Simulation summary

With transition-state theory on rev-vdW-DF2//r²SCAN+rVV10 (no better than guessing on published processes), we obtain for the initial uptake of HfCl4 with no inhibitor on bare Cu(111) versus hydroxylated rutile SnO2(110), with 4.7 terminal OH and 4.7 bridging OH per nm² (under 10 Pa of precursor) (remark: this method missed its lab check on sticking probabilities; first steps on ideal surfaces, not a film's selectivity; the limits are for a further step that takes 1 s or no time; this approach missed its lab check on selectivity; uptake on SnO2 may be too high) a lower limit of log10 r_uptake(Cu(111)) − log10 r_uptake(SnO2) at 150 °C of -8.8, a lower limit of log10 r_uptake(Cu(111)) − log10 r_uptake(SnO2) at 250 °C of -10.2, a lower limit of log10 r_uptake(Cu(111)) − log10 r_uptake(SnO2) at 350 °C of -11.0, an upper limit of the common logarithm of the uptake rate on Cu(111) divided by that on SnO2, 150 °C of 0.0, an upper limit of the common logarithm of the uptake rate on Cu(111) divided by that on SnO2, 250 °C of 0.0 and an upper limit of the common logarithm of the uptake rate on Cu(111) divided by that on SnO2, 350 °C of 0.0.